## β-silicon nitride, substitutional Hg on the Si site (HgSi), charge +1, spin 3/2, about C1 symmetry, nucleus: Si with 4 N at 1.71 to 1.75 Å, 4.2 Å from the atom with the most spin, mean of 2 alike
DD-PBE0 on HSE06 geometries results
remark: the ground state is unsure
net spin within the atom's Voronoi cell: -0.003 electrons

## rutile tin dioxide, substitutional Cr on the Sn site (CrSn), charge +1, spin 1/2, about D2h symmetry, nucleus: Cr with 6 O at 1.89 to 1.90 Å, part of the defect and with the most spin
r²SCAN on HSE06 geometries results
remark: the ground state is unsure
net spin within the atom's Voronoi cell: 1.274 electrons

## 4H-silicon carbide, substitutional F on the C site paired with substitutional vanadium on the Si site, 4H polytype, charge +3, spin 1/2, on the quasi-cubic site of C and the quasi-cubic site of Si, about C1 symmetry, nucleus: C with 3 Si at 1.86 to 1.92 Å and 1 V at 1.89 Å, 1.89 Å from the atom with the most spin
r²SCAN on HSE06 geometries results
net spin within the atom's Voronoi cell: -0.037 electrons

## monoclinic ZrO2 [P21/c], Ga on Zr's site next to Ti on Zr's site, charge 0, spin 1/2, about C1 symmetry, nucleus: Zr with 7 O at 2.05 to 2.23 Å, 2.15 Å from the atom with the most spin
r²SCAN on HSE06 geometries results
remark: a lower, rearranged state exists
net spin within the atom's Voronoi cell: -0.016 electrons

## hexagonal lanthanum oxide, substitutional Zr on the La site paired with a vacancy on the O sublattice (ZrLa–VO), charge +2, spin 1/2, on the O site with 4 La at a mean 2.39 Å, about C3v symmetry, nucleus: La with 7 O at 2.37 to 2.72 Å, 3.92 Å from the atom with the most spin, mean of 3 alike
HSE06 hybrid DFT results
net spin within the atom's Voronoi cell: 0.001 electrons

## monoclinic hafnium oxide, substitutional La on the Hf site paired with substitutional N on the O site (LaHf–NO), charge -1, spin 1/2, on the O site with 4 Hf at a mean 2.20 Å, about C1 symmetry, nucleus: La with 6 O at 2.23 to 2.44 Å and 1 N at 2.42 Å, part of the defect, 2.42 Å from the atom with the most spin
r²SCAN on HSE06 geometries results
remark: this charge is never the stable one
net spin within the atom's Voronoi cell: 0.054 electrons

## α-quartz SiO2 [P3221], Cd on Si's site, charge +2, spin 2, about C2 symmetry, nucleus: Cd with 4 O at 2.12 to 2.13 Å, part of the defect, 2.12 Å from the atom with the most spin
PBEsol on HSE06 geometries results
remark: a lower, rearranged state exists; the ground state is unsure
net spin within the atom's Voronoi cell: 0.050 electrons

## gallium phosphide, substitutional Hg on the Ga site (HgGa), charge 0, spin 1/2, about Cs symmetry, nucleus: Hg with 4 P at 2.47 to 2.54 Å, part of the defect, 2.54 Å from the atom with the most spin
r²SCAN on HSE06 geometries results
remark: probably depends on the cell's size; sensitive to the k-mesh
net spin within the atom's Voronoi cell: 0.044 electrons

## cubic Y2O3 [Ia-3], Sn on Y's site, charge 0, spin 1/2, on the Y site with 6 O at a mean 2.28 Å, about S6 symmetry, nucleus: Y with 6 O at 2.28 to 2.29 Å, 5.3 Å from the atom with the most spin, mean of 6 alike
PBEsol on HSE06 geometries results
remark: this charge is never the stable one
net spin within the atom's Voronoi cell: 0.002 electrons

## indium phosphide, substitutional Cd on the In site paired with substitutional Cd on the In site (CdIn–CdIn), charge -1, spin 1/2, about C2v symmetry, nucleus: P with 4 In at 2.56 to 2.57 Å, 8.34 Å from the atom with the most spin, mean of 2 alike
DD-PBE0 on HSE06 geometries results
remark: probably depends on the cell's size
net spin within the atom's Voronoi cell: 0.026 electrons

## silicon, substitutional Au atom paired with a substitutional Ga atom (AuSi–GaSi), charge +1, spin 1/2, about Cs symmetry, nucleus: Ga with 3 Si at 2.39 to 2.40 Å and 1 Au at 2.64 Å, part of the defect, 4.08 Å from the atom with the most spin
r²SCAN on HSE06 geometries results
net spin within the atom's Voronoi cell: 0.013 electrons

## sapphire (alumina), Ru interstitial (Ru$_{\mathrm{i}}$), charge -1, spin 1/2, about C1 symmetry, nucleus: Ru with 4 O at 2.01 to 2.52 Å and 3 Al at 2.19 to 2.28 Å, part of the defect and with the most spin
DD-PBE0 on HSE06 geometries results
remark: this charge is never the stable one
net spin within the atom's Voronoi cell: 0.735 electrons

## gallium arsenide, Ga-on-As antisite defect paired with substitutional Si on the As site (GaAs–SiAs), charge +1, spin 1, about Cs symmetry, nucleus: Ga with 3 As at 2.43 to 2.46 Å and 1 Ga at 2.58 Å, 2.58 Å from the atom with the most spin
r²SCAN on HSE06 geometries results
remark: the ground state is unsure
net spin within the atom's Voronoi cell: 0.132 electrons

## hafnium silicate [I4$_1$/amd], substitutional Sb on the Hf site (SbHf), charge -2, spin 1/2, about D2d symmetry, nucleus: Hf with 8 O at 2.03 to 2.39 Å, 3.64 Å from the atom with the most spin, mean of 4 alike
HSE06 hybrid DFT results
remark: this charge is never the stable one
net spin within the atom's Voronoi cell: 0.014 electrons
d contribution to the site's PAW-sphere spin magnetisation: 0.015 electrons

## aluminum nitride, substitutional Ni on the Al site (NiAl), charge 0, spin 3/2, about C3v symmetry, nucleus: Ni with 4 N at 1.93 to 1.95 Å, part of the defect and with the most spin
r²SCAN on HSE06 geometries results
net spin within the atom's Voronoi cell: 1.857 electrons

## zircon-type ZrSiO$_4$, substitutional La on the Zr site (LaZr), charge +1, spin 1, about C1 symmetry, nucleus: O with 1 Si at 1.66 Å and 2 Zr at 2.23 to 2.29 Å, 5.67 Å from the atom with the most spin
r²SCAN on HSE06 geometries results
remark: the defect's images may have set the spin's place
net spin within the atom's Voronoi cell: 0.296 electrons